Calculated properties

| Compound | Space group | Theory | Theoretical density [g cm⁻³] | Mean nearest-neighbor separation [Å] | Unit-cell edge length a [Å] | b-axis lattice constant [Å] | Unit cell dimension c [Å] | Average of the 4 shortest interatomic distances from the Mg site [Å] |
|---|---|---|---|---|---|---|---|---|
| Mg<sub>3</sub>Se<sub>2</sub>Te | No. 44 | DFT-r2SCAN | 3.469 | 2.610 | 4.332 | 12.99 | 6.097 | 2.652 |